First-principles data

1. MgRuAs (space group Pnma), neutral ruthenium vacancy, 24-atom cell: r2SCAN mean outward displacement of first-shell atoms from the defect site -0.034 angstrom, largest host-atom relaxation distance 0.169 angstrom
2. Cd₇STe₆ (space group R3m), neutral tellurium-on-cadmium antisite defect (site 5 of 7), 42-atom cell: HSE06 mean outward displacement of first-shell atoms from the defect site 0.117 angstrom, largest host-atom relaxation distance 0.494 angstrom
3. FePd₃ (space group I4/mmm), neutral iron-on-palladium antisite defect (site 3 of 3), 32-atom cell: r2SCAN mean outward displacement of first-shell atoms from the defect site -0.031 angstrom, largest host-atom relaxation distance 0.077 angstrom
4. Ga8P5Sb3 (space group Pm), neutral Ga-on-P antisite (site 4 of 5), 32-atom cell: r2SCAN mean outward displacement of first-shell atoms from the defect site 0.020 angstrom, largest host-atom relaxation distance 0.147 angstrom
5. TiAl2 (space group P63/mmc), neutral Ti vacancy, 36-atom cell: r2SCAN mean outward displacement of first-shell atoms from the defect site 0.028 angstrom, largest host-atom relaxation distance 0.052 angstrom
6. Ca₂NiAuN (space group P4/mmm), neutral gold-on-nickel antisite defect, 30-atom cell: r2SCAN mean outward displacement of first-shell atoms from the defect site 0.188 angstrom, largest host-atom relaxation distance 0.188 angstrom
7. Zr₄Mo₄CN₇ (space group Pm), neutral molybdenum vacancy (site 1 of 4), 32-atom cell: r2SCAN mean outward displacement of first-shell atoms from the defect site 0.106 angstrom, largest host-atom relaxation distance 0.592 angstrom
8. K₂Sc₂Bi₂Se (space group I4/mmm), neutral selenium vacancy, 35-atom cell: r2SCAN mean outward displacement of first-shell atoms from the defect site -0.116 angstrom, largest host-atom relaxation distance 0.116 angstrom
9. Au4InBiSb2 (space group I4/mmm), neutral In-on-Bi antisite, 32-atom cell: r2SCAN mean outward displacement of first-shell atoms from the defect site -0.056 angstrom, largest host-atom relaxation distance 0.067 angstrom
10. Pt₄AuCu (space group P4/mmm), neutral gold vacancy, 24-atom cell: r2SCAN mean outward displacement of first-shell atoms from the defect site -0.037 angstrom, largest host-atom relaxation distance 0.059 angstrom
11. Fr₂AgBiCl₆ (space group Fm-3m), neutral francium vacancy, 30-atom cell: r2SCAN mean outward displacement of first-shell atoms from the defect site 0.055 angstrom, largest host-atom relaxation distance 0.083 angstrom
12. Ge7Si (space group Pm), neutral Ge vacancy (site 2 of 7), 32-atom cell: r2SCAN mean outward displacement of first-shell atoms from the defect site -0.283 angstrom, largest host-atom relaxation distance 0.435 angstrom
13. Zr3PdCu2Al3 (space group P31m), neutral Zr-on-Al antisite, 27-atom cell: r2SCAN mean outward displacement of first-shell atoms from the defect site 0.063 angstrom, largest host-atom relaxation distance 0.126 angstrom
14. Hf₂Ta₃VC₆ (space group C2/m), neutral carbon vacancy (next to 3 Hf and 3 Ta), 36-atom cell: r2SCAN mean outward displacement of first-shell atoms from the defect site 0.077 angstrom, largest host-atom relaxation distance 0.125 angstrom
15. Sc2BiTe (space group R3m), neutral Bi-on-Sc antisite (site 2 of 2), 28-atom cell: r2SCAN mean outward displacement of first-shell atoms from the defect site 0.124 angstrom, largest host-atom relaxation distance 0.192 angstrom
16. Sr₃YPd₈ (space group Cm), neutral strontium vacancy (next to 12 Pd, 3 Sr and 1 Y), 36-atom cell: r2SCAN mean outward displacement of first-shell atoms from the defect site -0.090 angstrom, largest host-atom relaxation distance 0.708 angstrom
17. FeCo₄Al₃ (space group P4/mmm), neutral iron vacancy, 32-atom cell: PBEsol mean outward displacement of first-shell atoms from the defect site -0.044 angstrom, largest host-atom relaxation distance 0.081 angstrom
18. Cd₂STe (space group P3m1), neutral tellurium-on-cadmium antisite defect (site 4 of 6), 36-atom cell: HSE06 mean outward displacement of first-shell atoms from the defect site 0.143 angstrom, largest host-atom relaxation distance 0.553 angstrom
19. Hf₂BTe (space group R-3m), neutral tellurium-on-boron antisite defect, 28-atom cell: r2SCAN mean outward displacement of first-shell atoms from the defect site 0.345 angstrom, largest host-atom relaxation distance 0.369 angstrom
20. Ti₂Ru₃Ni₂Al₃ (space group P4mm), neutral nickel vacancy (next to 8 Al, 4 Ni and 2 Ru), 40-atom cell: r2SCAN mean outward displacement of first-shell atoms from the defect site -0.003 angstrom, largest host-atom relaxation distance 0.029 angstrom
21. BaAuIn₃ (space group I4mm), neutral gold-on-indium antisite defect (5-fold site), 25-atom cell: r2SCAN mean outward displacement of first-shell atoms from the defect site -0.048 angstrom, largest host-atom relaxation distance 0.084 angstrom
22. Sc₄PSe₂S (space group P2/m), neutral selenium-on-sulfur antisite defect, 32-atom cell: r2SCAN mean outward displacement of first-shell atoms from the defect site 0.091 angstrom, largest host-atom relaxation distance 0.095 angstrom
23. Mg₆ZnAl (space group C2/m), neutral magnesium vacancy (next to 2 Al, 8 Mg and 2 Zn), 32-atom cell: r2SCAN mean outward displacement of first-shell atoms from the defect site -0.082 angstrom, largest host-atom relaxation distance 0.316 angstrom
24. Y₃Sc₄InN₈ (space group R3m), neutral scandium vacancy (site 3 of 4), 48-atom cell: r2SCAN mean outward displacement of first-shell atoms from the defect site 0.175 angstrom, largest host-atom relaxation distance 0.187 angstrom